Calculated properties

r2SCAN meta-GGA predicts that the (102) TaWSi₄ surface (P4/mmm, #123) has a surface energy of 2.34 J/m².

r2SCAN meta-GGA gives the (31-1) Y₄N₃ surface (C2/m, #12) a surface energy of 1.07 J/m².

r2SCAN+rVV10 gives the (100) Cd₄Se₃S surface (Pmn2₁, #31) a surface energy of 0.46 J/m².

r2SCAN meta-GGA gives the (210) surface of AgGaO2 (Pna21) (remark: may be polar) a surface energy of 1.03 J/m².

r2SCAN meta-GGA predicts that the (100) surface of rock-salt LuS (Fm-3m) has a surface energy of 0.65 J/m².

r2SCAN+rVV10 predicts that the (101) surface of Li2B2Se5 (Cmcm) has a surface energy of 0.26 J/m².

r2SCAN meta-GGA predicts that the (100) Mn₃Co₄Si surface (I4/mmm, #139) has a surface energy of 2.40 J/m².

r2SCAN meta-GGA gives the (010) CdZn₇O₈ surface (Cm, #8) a surface energy of 1.39 J/m².

r2SCAN meta-GGA gives the (110) surface of Ag2GeTe2S (Cmc21) a surface energy of 0.20 J/m².

r2SCAN+rVV10 gives the (100) Ga₄As₃N surface (P-43m, #215) a surface energy of 0.94 J/m².

r2SCAN meta-GGA gives the (211) surface of Nb6Si5 (Ibam) a surface energy of 2.27 J/m².

r2SCAN+rVV10 predicts that the (001) Sr₂LaBiO₆ surface (P2₁/c, #14) has a surface energy of 1.14 J/m².

r2SCAN+rVV10 gives the (11-26) LN-type ZnSnO₃ surface (remark: may be polar) a surface energy of 1.87 J/m².

r2SCAN meta-GGA gives the (211) surface of La2Pt2O7 (Fd-3m) a surface energy of 1.59 J/m².

r2SCAN meta-GGA predicts that the (20-5) surface of BaCu3Sb2 (C2/m) has a surface energy of 0.65 J/m².

r2SCAN+rVV10 predicts that the (100) Li₂ZnGeTe₄ surface (I-4, #82) has a surface energy of 0.44 J/m².